Simulation summary

Ni0.5Rh1.5Si (space group Pnma), random alloy
functional: DFT (r2SCAN)
ΔH_mix: 0.8 meV/atom
mixing enthalpy interaction parameter: 0.007 eV per shared site
density ρ: 9.28 g/cm^3
unit-cell volume increase over the Vegard value: 1.2 %

ScV0.75P0.25O4 (space group I41/amd, no. 141), random alloy
functional: DFT (r2SCAN)
ΔH_mix: 3.0 meV/atom
mixing enthalpy interaction parameter: 0.095 eV per shared site
density ρ: 3.76 g/cm^3
unit-cell volume increase over the Vegard value: 0.0 %

Nb2Al0.5In0.5C (space group P63/mmc, no. 194), random alloy
functional: DFT (r2SCAN)
ΔH_mix: 11.2 meV/atom
mixing enthalpy interaction parameter: 0.179 eV per shared site
density ρ: 7.34 g/cm^3
unit-cell volume increase over the Vegard value: 0.2 %

Y0.5Bi0.5F3 (space group Pnma, no. 62), random alloy
functional: DFT (r2SCAN)
ΔH_mix: 6.8 meV/atom
mixing enthalpy interaction parameter: 0.109 eV per shared site
density ρ: 6.73 g/cm^3
unit-cell volume increase over the Vegard value: -0.1 %

Sr0.75Ba0.25Gd2O4 (space group Pnma), random alloy
functional: DFT (r2SCAN)
ΔH_mix: 3.4 meV/atom
mixing enthalpy interaction parameter: 0.126 eV per shared site
net spin magnetization: 0.00 μB/atom
density ρ: 7.37 g/cm^3
unit-cell volume increase over the Vegard value: 0.1 %

Ti0.5Zr0.5B2 (space group P6/mmm), random alloy
functional: DFT (r2SCAN)
ΔH_mix: 43.7 meV/atom
mixing enthalpy interaction parameter: 0.525 eV per shared site
density ρ: 5.34 g/cm^3
unit-cell volume increase over the Vegard value: 0.9 %

Mn0.5Ga0.5Pd2 (space group Pnma, no. 62), random alloy
functional: DFT (r2SCAN)
ΔH_mix: 16.3 meV/atom
mixing enthalpy interaction parameter: 0.196 eV per shared site
density ρ: 10.34 g/cm^3
unit-cell volume increase over the Vegard value: 0.0 %

Sn0.5Y0.5Te (space group Fm-3m, no. 225), random alloy
functional: r2SCAN+rVV10
remark: The cell didn't keep the structure that is given, since its atoms moved up to 3.8 Å from their sites and it was strained by 8%, so its values are those of a distorted form
ΔH_mix: -42.3 meV/atom
mixing enthalpy interaction parameter: -0.338 eV per shared site
density ρ: 5.84 g/cm^3
unit-cell volume increase over the Vegard value: 9.8 %

Sr0.25Ca0.75Ta2O6 (space group Pnma, no. 62), random alloy
functional: DFT (r2SCAN)
ΔH_mix: 3.2 meV/atom
mixing enthalpy interaction parameter: 0.155 eV per shared site
density ρ: 7.46 g/cm^3
unit-cell volume increase over the Vegard value: 0.1 %

Lu2TiSnO7 (space group Fd-3m, no. 227), random alloy
functional: DFT (r2SCAN)
ΔH_mix: 4.5 meV/atom
mixing enthalpy interaction parameter: 0.100 eV per shared site
density ρ: 7.95 g/cm^3
unit-cell volume increase over the Vegard value: 0.4 %

Ti0.75V0.25Al3 (space group I4/mmm), random alloy
functional: DFT (r2SCAN)
ΔH_mix: 4.0 meV/atom
mixing enthalpy interaction parameter: 0.086 eV per shared site
density ρ: 3.51 g/cm^3
unit-cell volume increase over the Vegard value: 0.0 %

Ir0.5Rh0.5Si (space group Pnma), random alloy
functional: DFT (r2SCAN)
ΔH_mix: -8.3 meV/atom
mixing enthalpy interaction parameter: -0.066 eV per shared site
density ρ: 10.51 g/cm^3
unit-cell volume increase over the Vegard value: -0.1 %